HSE06 predicts that an O vacancy near the SiO2/Si0.75Ge0.25(001) interface, with Si0.75Ge0.25 strained to Si (distance to interface 1 = 0.4 Å, in a-SiO2, Si coordination number 2) (remark: one site in one model; one charge is only metastable; this method missed its lab check; includes rebonding) has an ET,vert(+1→0) − EV(Si0.75Ge0.25) of 0.92 eV, a relaxation energy after the vertical transition from charge +1 to 0 of 3.69 eV and a mass-weighted atomic displacement on charge capture or emission, ΔQ (+1/0) of 18.6 amu^½ Å. HSE06 predicts that a Ge vacancy near the interface of HfO2/SiO2 on Si0.75Ge0.25(001) strained in-plane to Si (distance into Si0.75Ge0.25 from interface 4 of 7.3 Å, interface 4 being the lower (001) face of Si0.75Ge0.25 against SiO2, neighbours 1 Ge + 3 Si) (remark: one site in one model; one charge is only metastable; a nearby site is lower; a lower state of another sort isn't counted; not converged with the cell's size; this method missed its lab check) has an ET,vert(+2→+1) − EV(Si0.75Ge0.25) of -0.16 eV, a relaxation energy after the vertical transition from charge +2 to +1 of 0.18 eV and a mass-weighted atomic displacement on charge capture or emission, ΔQ (+2/+1) of 2.5 amu^½ Å.